First-principles data

When orthorhombic Sn4SrBa3O12 (#25) is calculated with MACE-MPA-0 (machine-learned potential), the cell volume per atom is 14.4 Å³/atom.

We ran MACE-MPA-0 (machine-learned potential) on tetragonal TiZr2HfSe8 (#111) and found that its cell volume per atom is 23.7 Å³/atom.

When monoclinic VTaLi2O6 (#12) (constrained to the Li2TaNbO6 lattice) is calculated with LDA, the average nearest-neighbour interatomic distance is 1.872 Å and the average of the 6 shortest interatomic distances from the V site is 1.916 Å.

When W4Mo (C2/m) (+2.4% biaxial strain in the (100) plane) is calculated with EAM (force field), the energy relative to the unstrained structure is 29.38 meV atom⁻¹ and the average in-plane stress (tensile positive) is 11.98 GPa.